DFT results

formula  symmetry  system  method  Em [eV]
elemental silver (Ag)  Fm-3m  diffusion of Ag-site Au via Ag vacancies, path: the lowest for long-range travel  DFT (r2SCAN)  0.72